- Cr2BeB2 (No. 71): r2SCAN meta-GGA magnetic moment 0.00 μB/atom
- selenium diiodide (SeI2) (No. 136): optB86b-vdW magnetic moment 0.00 μB/atom
- La2AuN2F (P2/m): r2SCAN meta-GGA magnetic moment 0.00 μB/atom
- BaMn2O4 (Pbcm): r²SCAN+U+rVV10 magnetic moment 0.29 μB/atom
- NaZnN (No. 187): r2SCAN meta-GGA magnetic moment 0.00 μB/atom
- CaMgTe2 (No. 129): r²SCAN+rVV10 magnetic moment 0.00 μB/atom
- Ba4CrO5 (No. 63): r²SCAN+U+rVV10 magnetic moment 0.00 μB/atom
- VNi2Sb3 (Cmcm): r²SCAN+rVV10 magnetic moment 0.00 μB/atom
- CaNiO3 (P6322): r2SCAN meta-GGA magnetic moment 0.00 μB/atom
- Ge5Sb2Te5 (No. 8): optB86b-vdW magnetic moment 0.00 μB/atom
- Mg4Pd7As6 (Im-3m): r2SCAN meta-GGA magnetic moment 0.00 μB/atom
- tin disulfide (SnS2) (No. 136): r2SCAN meta-GGA magnetic moment 0.00 μB/atom